First-principles data

crystal; space group; system; method; result
NbAu₂Zn; P4/mmm; 197Au Mössbauer effect; DFT (r2SCAN); "nuclear quadrupole splitting of Au -0.14 mm/s; Au-site Vzz -1.28 ×10²¹ V/m²; electric field gradient asymmetry η at the gold nucleus 0.00"
SrIr₃Ge₇; R3̄c; 193Ir Mössbauer effect; DFT (r2SCAN); "nuclear quadrupole splitting of Ir 1.15 mm/s; Ir-site Vzz 6.94 ×10²¹ V/m²; electric field gradient asymmetry η at the iridium nucleus 0.66"
ZrIrPdCu; Pmmm; 193Ir Mössbauer spectrum; DFT (r2SCAN); "nuclear quadrupole splitting of Ir -3.45 mm/s; Ir-site Vzz -21.4 ×10²¹ V/m²; electric field gradient asymmetry η at the iridium nucleus 0.54"
La₄Ag₃Au; Pmm2; 197Au Mössbauer effect; DFT (r2SCAN); "nuclear quadrupole splitting of Au 1.92 mm/s; Au-site Vzz 18.1 ×10²¹ V/m²; electric field gradient asymmetry η at the gold nucleus 0.10"
Y₅Ir₄Au; P4/mmm; 197Au Mössbauer effect; DFT (r2SCAN); "nuclear quadrupole splitting of Au 0.57 mm/s; Au-site Vzz 5.40 ×10²¹ V/m²; electric field gradient asymmetry η at the gold nucleus 0.00"
Sr₂Au₄Zn₂Ga; I4/mmm; 197Au Mössbauer effect; DFT (r2SCAN); "nuclear quadrupole splitting of Au -2.88 mm/s; Au-site Vzz -27.1 ×10²¹ V/m²; electric field gradient asymmetry η at the gold nucleus 0.12"
Ca₂Au₂In₃; C2/m; 197Au Mössbauer effect; DFT (r2SCAN); "nuclear quadrupole splitting of Au 0.84 mm/s; Au-site Vzz 6.89 ×10²¹ V/m²; electric field gradient asymmetry η at the gold nucleus 0.98"
La3Au2In9; Immm; 197Au Mössbauer spectrum; DFT (r2SCAN); "nuclear quadrupole splitting of Au 0.19 mm/s; Au-site Vzz 1.56 ×10²¹ V/m²; electric field gradient asymmetry η at the gold nucleus 0.92"